Calculated properties

interstitial H in amorphous InGaZnO4 (cooled at 3 K/ps), charge -1, as a hydroxyl whose O is bonded to Ga at 1.97 Å, In at 2.19 Å, with the next O 2.08 Å from H / r2SCAN meta-GGA (remark: a learned potential made the glass; this method's wavenumbers just missed their lab check) / O-H stretching mode frequency (harmonic): 3651 cm^-1 / d_O-H: 0.969 angstrom / net charge on H by Bader partitioning: 0.58 e
(101) face of α-cristobalite (SiO2) bearing 4.9 NH2 groups per square nanometer, MoCl5 adsorbed, 1.63 nm² surface unit cell / rev-vdW-DF2//r2SCAN+rVV10 (remark: not checked against measurements; the slab has a lower form; the surface is metastable, as it has a lower form) / molecular adsorption energy (negative if bound): -1.42 eV